PBEsol predicts that TaNb<sub>2</sub>C<sub>3</sub> (space group Immm) has an E<sub>form</sub> of -0.66 eV atom⁻¹.
PET-OMat-S (machine-learned potential) predicts that Cs<sub>2</sub>InBiBr<sub>4</sub>Cl<sub>2</sub> (space group I4/mmm) has an E<sub>form</sub> of -1.42 eV atom⁻¹.
PBEsol gives Si<sub>6</sub>Ge<sub>3</sub>CSn<sub>2</sub> (space group P1) an E<sub>form</sub> of 0.19 eV atom⁻¹.
rev-vdW-DF2 gives BiSbSe<sub>3</sub> (space group R3m) an E<sub>form</sub> of -0.33 eV atom⁻¹.